First-principles data

CoCuSi2 (Pmc21), (010) slab, 5.8 Å thick by LDA → workfunction 4.13 eV
PtNiGeSi (Pmn21), (100) slab, 5.2 Å thick by PBEsol → workfunction 4.63 eV
SnSi3CGe3 (Cm), (010) slab, 7.6 Å thick by vdW-DF → workfunction 3.84 eV
InCu3O2 (P2), (100) slab, 13.7 Å thick by PBE → workfunction 3.97 eV